At the r2SCAN+rVV10 level, the band of the Zr-O stretch of O bonded to Hf and Zr (mixed with the antisymmetric Zr-O stretch of O bonded to Hf and three Zr; one mode per cell) at the reacting site after the step O-HfCl3* + H2O → O-HfCl2(OH)* + HCl (earlier: HfCl4 binds at O-H and loses Cl as HCl) on hydroxylated monoclinic ZrO2(-111), with 4.5 bridging OH per nm² (1.3 nm² cell) (remark: the product may have lower forms; less sure, as it couples to atoms that were held) shows an assigned motion's contribution to the vibrational band of 54 %.
According to r2SCAN+rVV10, the band of the skeletal bend at C bonded to three C, Pt and Ru (mixed with the skeletal bend at CH bonded to two C and Pt; Ru-C stretch of CH2 bonded to C and Ru; the 3rd highest in wavenumber of 4 such; one mode per cell) at the reacting site after the step Pt(MeCp)Me3 → C9H15Pt* + H* (Pt(MeCp)Me3 dissociates at a C-H bond of the ring's methyl) on Ru(0001), with a quarter layer of O in hcp hollows (2×2) (1.0 nm² cell) (remark: the product may have lower forms) has an assigned motion's contribution to the vibrational band of 40 %.
According to r2SCAN+rVV10, the band of the bend of OH bonded to two Hf (mixed with the bend of OH bonded to Hf and Mo; the 3rd highest in wavenumber of 4 such; one mode per cell) at the reacting site after the step O-H* + MoO2Cl2 → O-MoO2Cl* + HCl on a-HfO₂ with 6.7 surface OH sites per nm² (simulation cell of 1.2 nm²) (remark: one small patch, and a learned potential made the glass; the product may have lower forms) has an assigned motion's contribution to the vibrational band of 54 %.
According to r2SCAN+rVV10, the band of the bend of OH bonded to Hf and Si (mixed with the Hf-O stretch of OH bonded to Hf; the lower in wavenumber of 2 such; one mode per cell) at the reacting site after the step O-Hf(C5H5)(OH)2* + H2O → O-Hf(OH)3* + CpH (earlier: HfCp(NMe2)3 binds at O-H and loses NMe2 as HNMe2, then H2O replaces the grafted group's NMe2 with OH, releasing HNMe2 (twice)) on α-cristobalite SiO2(101) with 4.9 single silanols per nm² (1.6 nm² cell) (remark: the product may have lower forms; less sure, as it couples to atoms that were held) has an assigned motion's contribution to the vibrational band of 60 %.
According to r2SCAN+rVV10, the band of the rock of CH3 bonded to N (the lower in wavenumber of 2 such; 2 modes per cell) at the reacting site before the step N-Hf(NH2)(NEtMe)2* + NH3 → N-Hf(NH2)2(NEtMe)* + HNEtMe (earlier: Hf(NEtMe)4 binds at N-H and loses NEtMe as HNEtMe, then NH3 replaces the grafted group's NEtMe with NH2, releasing HNEtMe) on β-Si₃N₄(0001) with 6.0 NH₂/nm² and 6.0 NH/nm² (simulation cell of 1.5 nm²) has an assigned motion's contribution to the vibrational band of 74 %.
At the r2SCAN+rVV10 level, the band of the bend of OH bonded to Ga and In (mixed with the torsion of OH bonded to Si; bend of OH bonded to two Zn; the 3rd highest in wavenumber of 5 such; 2 modes per cell) at the reacting site after the step O-SiH2(NEt2)* + H2O → O-SiH2(OH)* + HNEt2 (earlier: SiH2(NEt2)2 binds at O-H and loses NEt2 as HNEt2) on a-InGaZnO₄ with 6.9 surface OH sites per nm² (simulation cell of 1.2 nm²) (remark: one small patch, and a learned potential made the glass; the product may have lower forms) shows an assigned motion's contribution to the vibrational band of 29 %.
According to r2SCAN+rVV10, the band of the bend of CH bonded to two C and Rh (mixed with the C-C stretch of CH bonded to two C and Rh; the 3rd highest in wavenumber of 6 such; 2 modes per cell) at the reacting site before the step C5H5* + H* → CpH (earlier: CpH dissociates at a bond to H) on clean Rh(111) (simulation cell of 1.0 nm²) has an assigned motion's contribution to the vibrational band of 76 %.
According to r2SCAN+rVV10, the band of the rock of CH3 bonded to N (mixed with the bend of CH bonded to two C and Hf; antisymmetric N-C stretch of CH3 bonded to N; the 2nd highest in wavenumber of 3 such; 8 modes per cell) at the reacting site after the step HfCp(NMe2)3 → Hf(C5H5)(NMe2)2* + NMe2* on bare p(2x2) Si(100) slab with buckled Si–Si dimers (simulation cell of 1.2 nm²) (remark: the product may have lower forms) has an assigned motion's contribution to the vibrational band of 73 %.
At the r2SCAN+rVV10 level, the band of the rock of CH3 bonded to C (mixed with the twist of CH2 bonded to C and three Mo; the lower in wavenumber of 2 such; one mode per cell) at the reacting site before the step Et* + H* → C2H6 (earlier: C2H6 dissociates at a bond to H) on clean Mo(110) (simulation cell of 1.1 nm²) shows an assigned motion's contribution to the vibrational band of 74 %.